F diffusion along the Σ5 (210)[001] symmetric tilt grain boundary in bcc Mo was studied in RPBE (remark: the same calculation in r2SCAN missed its lab check), where its migration barrier of the interstitial F (along [001]) equals 0.43 eV and its migration barrier of the interstitial F (along [1-20]) equals 1.67 eV.